- α-quartz SiO2(0001) with 9.7 geminal silanols per nm², then modified (added HF: 0.7 per nm²), recoil ejection of H2O from the surface, kick along the outward normal to the group H2O as a whole, which has no covalent bonds to the surface and whose O lies 0.68 Å below the highest atom, 1.44 nm² cell at 0 K: r2SCAN+rVV10 on r2SCAN geometries (remark: not checked against measurements) frozen-atom removal energy (to take neutral H2O far away with every atom frozen) 0.87 eV
- Si(100)-(2×1):F with one F per dimer Si atom, one impact of a neutral 25 eV Cl atom, normal incidence, impact parameter 1.31 Å to Si (2.5 Å below the top) and 0.63 Å to another Si (3.9 Å below the top), slab at 0 K, at the instant of peak force on the projectile: r2SCAN+rVV10 on r2SCAN geometries (remark: not checked against measurements; one trajectory, not a mean) potential energy (relative to the slab at rest and the projectile far away) 10.77 eV
- hydrogenation of hfac* by NH3* to hfacH* and NH2* on Ir(100), Hhfac: hexafluoroacetylacetone (enol), hfac: hexafluoroacetylacetonate: rev-vdW-DF2 (remark: not checked against measurements) reaction energy (each species adsorbed separately) -0.21 eV
- gaseous Sn(CH2SiMe3)Cl3, name: trichloro(trimethylsilylmethyl)tin: binary-encounter-Bethe (BEB) theory on G0W0 levels//ωB97X-D3(BJ) (remark: not checked against measurements) electron energy at the peak of the ionization cross section 68 eV
- zinc-blende GaSb (F-43m), Cl migration by the interstitial mechanism, path: the lowest for long-range travel, charge -1: r²SCAN (remark: a rival form or path lies close; not checked against measurements) lowest principal value of the saddle's elastic dipole less the ground state's orientation average (positive if it expands the crystal) -10.0 eV, middle principal value of the saddle's elastic dipole less the ground state's orientation average (positive if it expands the crystal) 5.0 eV, highest principal value of the saddle's elastic dipole less the ground state's orientation average (positive if it expands the crystal) 5.0 eV
- supported Sb_2 cluster on bare ZrN(100), most stable 3D or vertical isomer: r2SCAN+rVV10 (remark: the program warned about an electronic state) shortest Sb-Sb distance within the cluster 2.75 Å, shortest distance to a surface N atom 2.63 Å, net Bader charge on the cluster -1.00 e, net Hirshfeld spin moment on the cluster 1.6 μB, adhesion energy against the free cluster frozen in this shape (positive if bound) 2.51 eV
- monoclinic hafnium oxide, La-N pair (La_Hf–N_O), charge -1, spin 1/2, on the O site with 4 Hf at a mean 2.20 Å, about C1 symmetry, nucleus: Hf with 6 O at 2.04 to 2.32 Å and 1 N at 2.17 Å, 2.17 Å from the atom with the most spin: DD-PBE0 on HSE06 geometries (remark: this charge is never the stable one; the isotropic part lacks core polarization) isotropic ¹⁷⁷Hf hyperfine coupling a -19.3 MHz, axial ¹⁷⁷Hf hyperfine coupling b (A∥ = a + 2b) -0.89 MHz
- amorphous In2O3, O atom (bonded to 4 In; 3.30 Å from the defect) at interstitial H (charge -1; as H on metal; nearest metals In at 1.9 Å, In at 2.0 Å, In at 2.8 Å, In at 3.3 Å and In at 3.6 Å): r²SCAN (remark: such values missed their lab check; a learned potential made the glass; usually not the lowest form at this charge) quadrupole coupling C_Q of ¹⁷O 2.48 MHz, field-gradient asymmetry η 0.54
- non-crystalline In–Ga–Zn oxide with [In]:[Ga]:[Zn] = 1:3:2, metal with a share of the trapped electrons at an O vacancy (charge 0): HSE06 ΔSCF on r2SCAN geometries (remark: not checked against measurements; a learned potential made the glass; some sites include a lasting rearrangement of the glass) core-level Zn 2p binding-energy shift (relative to its element's mean in the defect-free film, mean over 7 sites where that is Zn) -0.05 eV, core-level Zn 2p binding-energy shift (relative to its element's mean in the defect-free film, lowest of 7 sites where that is Zn) -0.39 eV, core-level Zn 2p binding-energy shift (relative to its element's mean in the defect-free film, highest of 7 sites where that is Zn) 0.21 eV, scatter (1σ) of the core-level Zn 2p binding-energy shift (over 7 sites where that is Zn) 0.21 eV
- SiIOC(CH3)(CHC(CH3)(O))* → SiOC(CH3)(CHC(CH3)(O))* + I* on Sc/Si-terminated ScSi(010) (axes c < a < b): harmonic transition-state theory on rev-vdW-DF2 (remark: this method missed its lab check on barriers) log10 of the forward rate constant in s⁻¹ (200 °C) 11.8, log10 of the forward rate constant in s⁻¹ (300 °C) 11.9, log10 of the forward rate constant in s⁻¹ (400 °C) 11.9, log10 of the backward rate constant in s⁻¹ (300 °C, per site at unit coverages) 3.8
- gallium nitride, Mg-Be pair (Mg_Ga–Be_i), charge +1, atom: N with 1 Be at 1.66 Å, 3 Ga at 1.99 to 2.06 Å and 1 Mg at 2.11 Å, 1.7 Å from the defect: r²SCAN Bader charge of N (ground state) -1.93 e, change in the Bader charge of N (from the perfect crystal) -0.32 e
- tetragonal (P42/nmc) ZrO2 co-doped with 3.12 at.% La and 3.12 at.% V (cation basis), fully relaxed Zr30LaVO64 supercell, one special quasi-random structure: GGA-PBEsol (remark: the same calculation in r2SCAN+rVV10 missed its lab check) mean static permittivity (at fixed strain) 45.0, lowest principal static permittivity (at fixed strain) 22.6, middle principal static permittivity (at fixed strain) 54.3, highest principal static permittivity (at fixed strain) 58.1
- In-Ga-O in the amorphous phase (In:Ga at. ratio 3:1), O atom (bonded to 4 In; 3.62 Å from the defect) at an O vacancy holding one H (charge -1; as H on metal; the missing O was bonded to 4 In; nearest metals In at 1.7 Å, In at 2.3 Å, In at 2.4 Å, In at 2.7 Å and In at 3.2 Å): r²SCAN (remark: not checked against measurements; a learned potential made the glass; it may ionize in a larger cell; metals trap two of the electrons, and in HSE06 such forms are almost never as stable as charge +1; without the cell's charged background, about 0.2 eV higher per unit of positive charge; with the core hole its sign may differ) initial-state O 1s binding-energy shift (relative to its element's mean in the defect-free film) -0.27 eV, initial-state O 1s binding-energy shift (relative to the same atom without the defect) 0.06 eV
- alpha-alumina (No. 167), Al-site Co (Co_Al), charge -1, spin 3/2, about C3 symmetry, nucleus: O with 3 Al at 1.81 to 1.92 Å and 1 Co at 1.97 Å, 1.97 Å from the atom with the most spin, mean of 3 alike: DD-PBE0 on HSE06 geometries isotropic ¹⁷O hyperfine coupling a -13.2 MHz, axial ¹⁷O hyperfine coupling b (A∥ = a + 2b) -2.80 MHz, quadrupole coupling eQVzz/h of ¹⁷O 2.07 MHz, net spin on the atom (in its Voronoi cell) 0.043 electrons
- Al on Si's site near the interface of SiO2 on Si0.75Ge0.25(001) strained to Si, 1.3 Å into the amorphous SiO2 from interface 1, at a site bonded to 4 O: HISS (remark: one site in one model; shallow levels aren't counted) stable charge across the gap of Si0.75Ge0.25 -1 e
- a bilayer of GaSe-type Ga2SeTe (Se-Ga-Ga-Te from the bottom) midway between AbbA BaaB and AbbA CbbC stacking, sites lettered from the bottom, anions in capitals: HSE06-D3(BJ) on r2SCAN+rVV10 geometries (remark: not checked against measurements; sensitive to the layer spacing, which this method didn't relax) energy relative to AbbA BaaB stacking 21.97 meV per unit cell
- solid C4H14B2Cl6N2Si2 (SMILES C[Si](C)(Cl)[NH+]1[B-](Cl)(Cl)[NH+]([Si](C)(C)Cl)[B-]1(Cl)Cl), molecular solid, Pbca (No. 61), 4 formula units per unit cell: rev-vdW-DF2 (remark: this method missed its lab check on differences between like compounds; probably too high, as the crystal has no thermal expansion or disorder) sublimation entropy at 298 K and 1 bar 229 J/(mol K)
- the aqueous conversion of [BaCl(H2O)7]⁺ (dodecahedral, singlet) to [BaCl(H2O)8]⁺ (capped square antiprismatic, singlet), balanced by liquid water: ωB97M-V/SMD//B3LYP-D4 with 12 explicit outer waters and a learned potential's vibrations (remark: not checked against measurements; unsure by about 10 kJ/mol; a structure keeps a stray imaginary mode) standard Gibbs energy change at 25 °C 5.0 kJ/mol
- bare Co(0001) substrate, ordered monolayer of the amine C10H6F17N (R-NH2 → RNH2*, R = 1H,1H,2H,2H-perfluorodecyl), 3.81 molecules/nm², 2 per cell: r2SCAN+rVV10 on rev-vdW-DF2 geometries (remark: this kind of calculation missed its lab check; such changes were mostly too negative) change in work function on coating -1.65 eV
- prereaction complex for gas-phase formation of IrH(C2H5)I(PF3)3 from IrH(PF3)3 and CH3CH2I by oxidative addition (OA), 2S+1 = 1: ωB97X-D3(BJ) C-I distance (bond that the reaction breaks) 2.13 Å, C-I Mayer bond order (bond that the reaction breaks) 0.99, Ir-C distance (bond that the reaction forms) 3.76 Å, Ir-C Mayer bond order (bond that the reaction forms) 0.00, Ir-I distance (bond that the reaction forms) 2.68 Å, Ir-I Mayer bond order (bond that the reaction forms) 0.46
- non-polar orthorhombic (Pbcn) HfO2 with N on 3.12% of the anion sites and compensating vacancies on 1.56% of the O sites, lattice-matched to the (001) plane of the polar phase at -2% biaxial strain, in its own lowest-energy orientation, Hf32O61N2 supercell: r²SCAN (remark: not checked against measurements) energy relative to the polar Pca21 film 17.3 meV per formula unit
- aqueous cleavage of the Si-Si bond of SiF3-SiH2PH2 (a cluster model of phosphorus-doped silicon) by OH⁻, extra explicit waters: 3, etchant: 1 M, mechanism: associative: ωB97M-V/SMD//B3LYP-D4 (remark: this method missed its lab check) Gibbs energy of the first intermediate relative to the separated reactants (adduct, 25 °C) -68.8 kJ/mol, Gibbs energy of the second transition state relative to the separated reactants (Si-Si breaks, 25 °C) -0.3 kJ/mol, Gibbs energy of the second intermediate relative to the separated reactants (with the bond broken and a new group on the center, 25 °C) -14.2 kJ/mol, Gibbs energy of the product complex relative to the separated reactants (25 °C) -181.1 kJ/mol
- cubic zirconium carbide (No. 225), Ir diffusing by the vacancy mechanism, substitutional on the C site, paired with V_C: optB86b-vdW on r2SCAN geometries (remark: the same calculation in r2SCAN missed its lab check) activation energy of diffusion at a fixed vacancy concentration 2.35 eV
- a single Cl adatom on Ni(100): RPBE (remark: the same calculation in r2SCAN+rVV10 missed its lab check on barriers) hopping diffusion barrier in the easiest direction 0.122 eV